Simulation summary

4H-SiC (P63mc), As on Si's site next to N on C's site, 4H polytype, charge +1, spin 1/2, on the hexagonal site of C and the quasi-cubic site of Si, about Cs symmetry, nucleus: C with 3 Si at 1.88 to 1.91 Å and 1 As at 1.92 Å, 1.92 Å from the atom with the most spin, mean of 2 alike | PBEsol on HSE06 geometries | isotropic HFCC for ¹³C: 12.3 MHz | axial component b of the carbon-13 hyperfine tensor (A∥ = a + 2b): 4.83 MHz | atomic spin population (Voronoi partitioning): 0.053 electrons